MnFeCoGe (F-43m) by DFT-r2SCAN → elastic anisotropy index Aᵁ 2.3
LiEuTiO4 (Pbcm) by DFT-r2SCAN → elastic anisotropy index Aᵁ 4.6
Ta4CrMn (P4/mmm) by DFT-r2SCAN → elastic anisotropy index Aᵁ 0.34
HfZrRuIr (F-43m) by DFT-r2SCAN → elastic anisotropy index Aᵁ 0.32
RhPd7 (Fm-3m) by DFT-r2SCAN → elastic anisotropy index Aᵁ 0.65
Bi2MoO6 (Pbca) by DFT-r2SCAN → elastic anisotropy index Aᵁ 0.93
LaY4Ag (P4/mmm) by DFT-r2SCAN → elastic anisotropy index Aᵁ 0.43
Ba2In4GaAl3 (P-4m2) by DFT-r2SCAN → elastic anisotropy index Aᵁ 0.17
BiNb6S8 (P-3) by DFT-r2SCAN → elastic anisotropy index Aᵁ 1.9